Calculated properties

| Compound | Symmetry | Case | Method | Transverse speed of sound in a polycrystal [km/s] | Elastic Debye temperature [K] | expt. |
|---|---|---|---|---|---|---|
| In4Ga4P5As3 | P1 | - | PET-MAD-S 1.6 (machine-learned potential) | 2.740 | 315.3 | - |
| ZrC (zirconium carbide) | Fm-3m, #225 | fixed TaC cell | DFT-PBE | 5.417 | 801.3 | unstrained ZrC (NaCl type, Fm-3m): Debye temperature = 649 K (calorimetric) |
| InAl2P2As | P3m1 | - | DFT-PBE | 3.235 | 374.2 | - |
| Al₃As₂Sb | P3m1, #156 | - | DFT-PBE | 3.039 | 340.5 | - |
| SnGe | F-43m | - | SevenNet-0 (machine-learned potential) | 1.484 | 160.3 | - |
| TiTaN₂ | I4₁/amd, #141 | - | DFT-PBE | 3.950 | 603.6 | - |
| GaBN₂ | P3m1, #156 | - | DFT-PBEsol | 5.114 | 827.9 | - |
| ordered Hf₀.₅Zr₀.₅N | Fdd2, #43 | - | MACE-MPA-0 (machine-learned potential) | 3.780 | 546.8 | - |
| HfSnGe₂O₈ | Cmmm, #65 | - | DFT-PBEsol | 3.893 | 583.5 | - |
| In2AlPAs2 | I-4m2 | - | DFT (LDA) | 2.660 | 302.6 | - |
| HfSnSi2O8 | Immm | - | DFT-PBEsol | 4.447 | 683.6 | - |
| ordered Sc₀.₅In₀.₅N | Pmmm, #47 | - | PET-MAD-S 1.6 (machine-learned potential) | 4.342 | 627.9 | - |
| B2 MgY | Pm-3m, #221 | relaxed from Pmma | RPBE | 2.649 | 286.7 | - |
| WTa | Cmmm, #65 | - | DFT-r2SCAN | 2.007 | 263.6 | - |
| wurtzite aluminum phosphide | - | - | DFT-PBE | 4.441 | 534.2 | AlP (F-43m): Debye temperature = 687 K (300 K) |
| Sn₂GeC | P-4m2, #115 | - | DFT-PBEsol | 2.516 | 299.8 | - |